Simulation summary

r2SCAN predicts that GdRh3 (space group P63/mmc) has a shear elastic modulus of 64.9 GPa, a Young's modulus of elasticity of 174 GPa, a Poisson's ratio σ of 0.34, a crystallographic density D<sub>x</sub> of 11.2 g/cm^3, a bulk modulus under hydrostatic loading of 177 GPa and a universal anisotropy of 0.22.